First-principles data

| Crystal | Symmetry | System | Theory | Remark | Net magnetic moment [μB per atom] |
|---|---|---|---|---|---|
| MgMnOS | No. 8 | - | r²SCAN | - | 0.00 |
| FeI3O9 | P63 | - | GGA-PBE | not the ground state | 0.38 |
| Co2PtNi2 | No. 166 | +1.6% biaxial strain in the (0001) plane, other dimensions held | GGA-PBEsol | - | 1.03 |
| HfVSe2Te2 | - | sheet, +1% uniaxial strain along a shortest lattice vector | GGA-PBE | - | 0.23 |